Q: What does PBEsol give for Rb2AcYTe4 in P2/m?
A: The total (electronic + ionic) dielectric constant is 13.1.

Q: What does PBEsol give for CdBe7S5Se3 in P3m1 ((0001) in-plane biaxial strain of +1.5%, no out-of-plane cell relaxation)?
A: The total (electronic + ionic) dielectric constant is 8.2.

Q: What does r2SCAN give for In2SSe2 in Cc?
A: The total (electronic + ionic) dielectric constant is 12.9.

Q: What does PBEsol give for beta-ZrMo2O8 (-1% uniaxial strain parallel to [100])?
A: The total (electronic + ionic) dielectric constant is 13.6.